DFT results

BaAu5Ga3 (Cmcm), neutral Ga vacancy
functional: r²SCAN
vacancy-induced change in total magnetic moment: 0.00 μB

In2SeS2 (I41md), neutral S vacancy
functional: r²SCAN
vacancy-induced change in total magnetic moment: 0.00 μB

strontium beryllium nitride SrBe$_2$N$_2$ (I4/mcm), neutral N vacancy ($\mathrm{V_{N}}$)
functional: r2SCAN+rVV10
remark: unsure
vacancy-induced change in total magnetic moment: 0.00 μB

lanthanum palladium silicide La$_3$Pd$_4$Si$_4$ (Immm), neutral La vacancy ($\mathrm{V_{La}}$)
functional: r²SCAN
vacancy-induced change in total magnetic moment: 0.00 μB

Ta$_3$O$_6$N (Cm), neutral N vacancy ($\mathrm{V_{N}}$)
functional: r²SCAN
vacancy-induced change in total magnetic moment: 0.00 μB

hafnium indium nitride Hf$_2$InN (P6$_3$/mmc), neutral N vacancy ($\mathrm{V_{N}}$)
functional: r²SCAN
vacancy-induced change in total magnetic moment: 0.00 μB

potassium iron oxide K$_2$Fe$_4$O$_7$ (P$\bar{3}$1m), neutral O vacancy ($\mathrm{V_{O}}$)
functional: r2SCAN+U
vacancy-induced change in total magnetic moment: 0.00 μB

Ca2AgGa7 (P-4m2), neutral Ga vacancy
functional: r²SCAN
vacancy-induced change in total magnetic moment: 0.00 μB